Computed values

With r²SCAN+rVV10, we obtain for La2PdSb2 (P63mc) a number of electrons in occupied 5s states per Sb atom of 1.5, a normalized first moment of the occupied Sb 5s projected density of states about E_F of -9.25 eV, a number of electrons in occupied 5p states per Sb atom of 3.7 and a normalized first moment of the occupied Sb 5p projected density of states about E_F of -2.33 eV.
Calculations on Ra2GdUO6 (Fm-3m) with r²SCAN+U yield a number of electrons in occupied 5f states per U atom of 2.6, a normalized first moment of the occupied U 5f projected density of states about the VBM of -1.63 eV, a number of electrons in occupied 2p states per O atom of 4.9 and a normalized first moment of the occupied O 2p projected density of states about the VBM of -2.87 eV.
Calculations on SnNi4Sr2As3 (P-4m2) with r2SCAN yield a number of electrons in occupied 4s states per As atom of 1.7, a normalized first moment of the occupied As 4s projected density of states about E_F of -11.58 eV, a number of electrons in occupied 4p states per As atom of 4.1 and a normalized first moment of the occupied As 4p projected density of states about E_F of -3.82 eV.
With r2SCAN, we obtain for Pt12Sr2Ge7 (P-6) a number of electrons in occupied 5d states per Pt atom of 9.1, a normalized first moment of the occupied Pt 5d projected density of states about E_F of -3.71 eV, a number of electrons in occupied 4s states per Ge atom of 1.5, a normalized first moment of the occupied Ge 4s projected density of states about E_F of -9.63 eV, a number of electrons in occupied 4p states per Ge atom of 2.9 and a normalized first moment of the occupied Ge 4p projected density of states about E_F of -4.61 eV.
With r2SCAN, we obtain for ZrCo2Sn2 (Pmmn) a number of electrons in occupied 4d states per Zr atom of 3.2, a normalized first moment of the occupied Zr 4d projected density of states about E_F of -2.50 eV, a number of electrons in occupied 3d states per Co atom of 8.0, a normalized first moment of the occupied Co 3d projected density of states about E_F of -1.81 eV, a number of electrons in occupied 5s states per Sn atom of 1.4 and a normalized first moment of the occupied Sn 5s projected density of states about E_F of -8.04 eV.
Calculations on Ni2Mg3Ge2 (Pbcm) with r2SCAN yield a number of electrons in occupied 3d states per Ni atom of 9.0, a normalized first moment of the occupied Ni 3d projected density of states about E_F of -2.31 eV, a number of electrons in occupied 4s states per Ge atom of 1.6, a normalized first moment of the occupied Ge 4s projected density of states about E_F of -9.39 eV, a number of electrons in occupied 4p states per Ge atom of 3.9 and a normalized first moment of the occupied Ge 4p projected density of states about E_F of -3.61 eV.
Calculations on Tl3YSb2S6 (C2/m) with r²SCAN+rVV10 yield a number of electrons in occupied 5p states per Sb atom of 2.2, a number of electrons in occupied 3p states per S atom of 4.7 and a normalized first moment of the occupied S 3p projected density of states about the VBM of -2.59 eV.
With r²SCAN+rVV10, we obtain for RbTlMoS4 (Cmcm) a number of electrons in occupied 3p states per S atom of 4.5 and a normalized first moment of the occupied S 3p projected density of states about the VBM of -2.32 eV.
With r²SCAN+U, we obtain for Ba3Fe2PtO9 (P-3m1) a number of electrons in occupied 2p states per O atom of 5.1 and a normalized first moment of the occupied O 2p projected density of states about E_F of -2.41 eV.
Calculations on Bi3Pd4Sr2As (P-4m2) with r2SCAN yield a number of electrons in occupied 4d states per Pd atom of 9.4, a normalized first moment of the occupied Pd 4d projected density of states about E_F of -3.05 eV, a number of electrons in occupied 6s states per Bi atom of 1.8, a normalized first moment of the occupied Bi 6s projected density of states about E_F of -11.30 eV, a number of electrons in occupied 6p states per Bi atom of 3.6 and a normalized first moment of the occupied Bi 6p projected density of states about E_F of -3.02 eV.
With r2SCAN, we obtain for CrMn2GeSe6 (R3) a number of electrons in occupied 4p states per Ge atom of 2.1, a number of electrons in occupied 4p states per Se atom of 4.6 and a normalized first moment of the occupied Se 4p projected density of states about E_F of -3.19 eV.
With r²SCAN+rVV10, we obtain for C9H6Cl4N4O2 (P-1) a number of electrons in occupied 2p states per C atom of 2.2, a normalized first moment of the occupied C 2p projected density of states about the VBM of -6.36 eV, a number of electrons in occupied 1s states per H atom of 0.5, a normalized first moment of the occupied H 1s projected density of states about the VBM of -7.93 eV, a number of electrons in occupied 2p states per O atom of 4.6 and a normalized first moment of the occupied O 2p projected density of states about the VBM of -4.84 eV.